DFT results

triclinic PtTeCl<sub>2</sub> (P-1); r2SCAN+rVV10; atomic volume 24.5 A^3/atom
tetragonal MgAg<sub>2</sub>SnS<sub>4</sub> (P-42m); r²SCAN; ΔE<sub>f</sub> -0.67 eV/atom
monoclinic Sr<sub>2</sub>GeO<sub>4</sub> (strontium orthogermanate) (P2<sub>1</sub>/m); r2SCAN+D3(BJ); wavenumber of the lowest-lying optical phonon at the Brillouin zone centre (negative if imaginary) -26.89 cm^-1; one-third of the trace of the high-frequency dielectric tensor 3.098; orientationally averaged refractive index in the long-wavelength limit 1.760
tetragonal YZnIn<sub>2</sub> (P4/mmm); PET-OMat-S (machine-learned potential) (remark: without LO-TO splitting); top zone-centre optical mode 179 cm^-1
CdHg3Se3Te (R3m); Stillinger-Weber (force field); elastic stiffness coefficient c<sub>44</sub> 17.78 GPa; isotropic Poisson ratio (VRH) 0.324; isotropic aggregate V<sub>P</sub> 3.152 km/s; transverse acoustic velocity v<sub>T</sub> in polycrystalline form 1.609 km/s; Debye temperature (elastic) 173.8 K
monoclinic Sc<sub>2</sub>InYN<sub>4</sub> (P2/m); PET-OMat-S (machine-learned potential) (remark: without LO-TO splitting); top zone-centre optical mode 593 cm^-1
trigonal ZrGe<sub>2</sub>O<sub>6</sub> (P-31m); WC; hole effective mass (harmonic mean over directions) 1.953 m_e
rhombohedral CoSnF<sub>6</sub> (R-3); LDA; largest atomic spin magnetic moment 2.657 μB
RaIn2H6 (R3m); PET-MAD-S 1.6 (machine-learned potential) (remark: without LO-TO splitting); top zone-centre optical mode 1686 cm^-1
tetragonal LuAu<sub>2</sub>In<sub>2</sub> (I4/mmm), on the lattice of LaAu2In2; MS2; calculated E<sub>g</sub> 0.00 eV
triclinic TiZr<sub>2</sub>Se<sub>3</sub>S<sub>3</sub> (P1); r2SCAN+D3(BJ) (remark: without LO-TO splitting); top zone-centre optical mode 327 cm^-1
NaAg3ZrS4 (P-43m); r²SCAN; crystal density 4.119 g/cm^3; avg. NN distance r<sub>NN</sub> 2.532 angstrom; unit-cell edge length a 6.111 angstrom; average of the 5 shortest interatomic distances from the S site 2.609 angstrom
rhombohedral NaLi<sub>2</sub>O<sub>3</sub> (R32); HSE; calculated E<sub>g</sub> 4.06 eV
tetragonal AlB<sub>2</sub>As<sub>3</sub> (I-4m2); HSE; calculated smallest valence-to-conduction band gap at the same k-point 1.401 eV
Mg4AuIn (I422); SCAN; atomic volume 21.2 A^3/atom
rhombohedral Zn<sub>3</sub>S<sub>2</sub>Te (R3m); vdW-DF3-opt1; ΔE<sub>f</sub> -0.66 eV/atom
orthorhombic Pd<sub>5</sub>Hf (Cmmm), on the lattice of Pd5Zn; r²SCAN (remark: without LO-TO splitting); top zone-centre optical mode 231 cm^-1
trigonal Be<sub>3</sub>CdZn<sub>2</sub>Te<sub>6</sub> (P3m1); r2SCAN+D3(BJ)-ATM; ΔE<sub>f</sub> -0.43 eV/atom
tetragonal Co<sub>4</sub>Rh (I4/m); SevenNet-l3i5 (machine-learned potential) (remark: without LO-TO splitting); top zone-centre optical mode 268 cm^-1
rhombohedral B<sub>5</sub>N<sub>2</sub>As<sub>2</sub>Sb (R3m); r²SCAN; ΔE<sub>f</sub> 0.37 eV/atom
cubic Sn<sub>3</sub>MnO (Pm-3m); HSE; incompressibility 63 GPa
tetragonal SiGe<sub>9</sub> (I-4m2); GGA-PBEsol; wavenumber of the lowest-lying optical phonon at the Brillouin zone centre (negative if imaginary) 61.26 cm^-1
Sc3In3AlN7 (R3m); r²SCAN; atomic volume 11.5 A^3/atom
corundum vanadium sesquioxide, -1% biaxial strain in the (10-10) plane; HSE; magnetic moment 0.80 μB per atom